C–B bond scission in BC* to give C* and B* on Ir(111)
functional: harmonic transition-state theory on r2SCAN+rVV10//rev-vdW-DF2
remark: the same calculation in rev-vdW-DF2 missed its lab check on barriers
log10 of the forward rate constant in s⁻¹ at 200 °C: 3.0
log10 of the forward rate constant in s⁻¹ at 300 °C: 4.8
log10 of the forward rate constant in s⁻¹ at 400 °C: 6.0
300 °C reverse rate constant per site at unit coverages, log10(k/s⁻¹): 0.8

decomposition of surface-bound SiH3OC(CH3)(CHC(CH3)(O)) to adsorbed acetylacetonate and adsorbed SiH3 on molybdenum (110), acac: acetylacetonate
functional: harmonic transition-state theory on RPBE//rev-vdW-DF2
remark: a lower, chelated state may have been missed; it probably has a faster way to split
log10 of the forward rate constant in s⁻¹ at 200 °C: 9.9
log10 of the forward rate constant in s⁻¹ at 300 °C: 10.4
log10 of the forward rate constant in s⁻¹ at 400 °C: 10.8

Zr2Al in I4/mcm, r2SCAN structure
functional: r2SCAN + Boltzmann transport with a constant mean free path
remark: this method missed its lab check; the bands' parts of the mean Hall coefficient nearly cancel, so unequal scattering could change even its sign
295 K ordinary Hall coeff. (low field, B along a, − for electrons, + for holes): 0.619 ×10⁻¹⁰ m³/C
ordinary part of the weak-field Hall coefficient at 295 K for H//c (RH < 0 if electron-like): 3.09 ×10⁻¹⁰ m³/C
orientation-averaged normal Hall coefficient at 295 K (low field, negative for n-type conduction): 1.44 ×10⁻¹⁰ m³/C

Si(111), with one Cl on each top Si atom, after adsorbing 5.2 Cl per nm², 1.15 nm² cell
functional: RPBE//r2SCAN+rVV10
remark: a rebuilt layer, which a real surface needn't reach; r2SCAN+rVV10 missed its lab check on level shifts
vacuum-level shift ΔE_vac from the unmodified surface, with the slab-interior potential as reference: 0.07 eV

a-InGaZnO (In:Ga:Zn = 3:2:1), Zn atom (neighbours O at 1.93, 1.96 and 2.05 Å; nearest metal Ga at 2.48 Å; 2.25 Å from the defect) at an O vacancy (charge +1; the missing O was bonded to 1 In, 1 Ga and 2 Zn; nearest metals Ga at 1.9 Å, Zn at 2.2 Å, Zn at 2.2 Å, In at 2.4 Å and In at 3.5 Å)
functional: r2SCAN
remark: not checked against measurements; a learned potential made the glass; it may ionize in a larger cell; the isotropic part lacks core polarization; this form is never the stable one in HSE06
a_iso(⁶⁷Zn): 313 MHz
⁶⁷Zn hyperfine coupling Axx (smallest-magnitude principal value): 298 MHz
intermediate-magnitude principal value of the ⁶⁷Zn hyperfine tensor: 302 MHz
largest-magnitude principal value of the ⁶⁷Zn hyperfine tensor: 338 MHz

amorphous InGaZnO4 (cooled at 270 K/ps), Zn atom (with a share of the trapped electrons; neighbours O at 1.93, 2.02 and 2.24 Å; nearest metal Zn at 2.42 Å; 3.48 Å from the defect) at interstitial H (charge -1; as a hydroxyl; nearest metals In at 2.7 Å, In at 2.8 Å, Ga at 3.2 Å, In at 3.5 Å and Zn at 3.5 Å)
functional: HSE06 on r2SCAN geometries
remark: such values missed their lab check; a learned potential made the glass; it may ionize in a larger cell; metals trap two of the electrons, and in HSE06 such forms are almost never as stable as charge +1
⁶⁷Zn quadrupolar coupling constant C_Q: 25.8 MHz
quadrupolar asymmetry: 0.67

heavily cadmium-doped GaN (P63mc, 6.25% of the gallium replaced, 2.7×10²¹ dopant atoms/cm³), periodic array of neutral dopants, at the undoped r2SCAN lattice, no spin-orbit coupling
functional: LAK on r2SCAN geometries
remark: not checked against measurements; its carriers are neither clearly free nor bound
shift of the conduction band minimum on doping, referenced to the host atomic cores: 0.015 eV
retained spectral weight at the conduction band minimum (CBM): 99 %
Cd-projected weight of the conduction-band edge: 3.3 %
CBM spin splitting (minority − majority): 0.048 eV

gaseous InCl2(NHtBu), name: (tert-butylamido)dichloroindium
functional: ωB97X-D3(BJ)
net atomic charge of indium in the Hirshfeld scheme: 0.64 e
charge on each chlorine atom by Hirshfeld partitioning: -0.25 e
Hirshfeld charge on the tert-butylamido ligand: -0.12 e

amorphous InGaO_x (In/Ga = 1/2), O atom (bonded to 2 In and 1 Ga at 1.86 to 2.17 Å), defect-free, quenched sample 1
functional: r2SCAN with semicore states
remark: such values missed their lab check; a learned potential made the glass
C_Q (e²qQ/h) of ¹⁷O: 4.89 MHz

surface reaction CH2CHN(CH2)CH2_ads → CH2CHNCH2_ads + CH2_ads on NiSi2(111), Si termination
functional: optB88-vdW//rev-vdW-DF2
remark: not checked against measurements
ΔEr (each adsorbed species calculated separately): 0.54 eV

α-cristobalite SiO2(101) slab terminated by 4.9 single Si–OH groups per nm² of surface, etch step (*O)3Si(OCH3) + HF(g) + H2O(g) → (*O)3SiF + CH3OH(g) + H2O(g) (HF replacing OCH3, with H2O as the proton's relay), 1.63 nm² cell
functional: transition-state theory on rev-vdW-DF2//r2SCAN+rVV10
remark: r2SCAN+rVV10 missed its lab check on barriers
log10 of the elementary-step rate constant in s⁻¹ from the adsorbed state at T = 25 °C: -8.6
log10 of the elementary-step rate constant in s⁻¹ from the adsorbed state at T = 250 °C: -0.3
log10 of the elementary-step rate constant in s⁻¹ from the adsorbed state at T = 600 °C: 4.0

monoclinic HfO2 in P21/c, N on O's site, charge -1, on the O site with 4 Hf at 2.14 to 2.25 Å, atom: Hf with 6 O at 2.06 to 2.26 Å and 1 N at 2.12 Å, 2.1 Å from the defect
functional: r2SCAN
ground-state q_Bader(Hf): 2.60 e
change in Hf Bader charge relative to the perfect crystal: -0.05 e

AlN(10-10), with one NH2 on each top Al and one H on each top N, reaction N-H* + GaMe3 → N-GaMe2* + CH4 (first ligand exchange), 0.93 nm² cell
functional: r2SCAN+rVV10
remark: this method missed its lab check on barriers; includes a rearrangement after desorption
largest energy rise from any state to any later state along the reaction coordinate, including product desorption: 1.40 eV

formation of the [Ir(OH)4(H2O)2]⁻ anion by H⁺ release from aqueous [Ir(OH)3(H2O)3]
functional: PBE0-D3(BJ)/SMD//B3LYP-D4 with no outer waters and a literature proton hydration energy
remark: the same calculation in ωB97M-V/SMD missed its lab check; the method's mean absolute error on like measurements is 4.1 log units
pKa (25 °C): 12.9

Pca2₁ Hf0.5Zr0.5O2:N (3.12% anion-site substitution, 1.56% of O sites vacant for charge compensation), stress-free, one quasi-random Hf16Zr16O61N2 cell, single domain, axis 1 the long one and 3 along the polarization as counted from fluorite
functional: LDA
remark: not checked against measurements
e33: -1.26 C/m2
e31: -0.97 C/m2
e32: -1.34 C/m2
e15: -0.11 C/m2
e24: 0.72 C/m2

hydroxylated MgO(111) surface with 13.1 bridging OH groups per nm², O atom (in ClMoO2; bonded to Mo; accepting an H bond from O; one of 2 alike) of the adsorbed product of the step O-H* + MoO2Cl2 → O-MoO2Cl* + HCl, coverage 1.09 per nm²
functional: r2SCAN ΔSCF on r2SCAN+rVV10 geometries
remark: its lab check passed, but had no case like this; the product may have lower forms
O 1s initial-state shift vs. the substrate line: 2.05 eV